With DFT (r2SCAN), we obtain for La on Al's site in InAlP2 in P-4m2 a nearest-neighbour La–P distance, charge state 0 of 2.79 Å and a La displacement from the ideal lattice site, charge state 0 of 0.04 Å.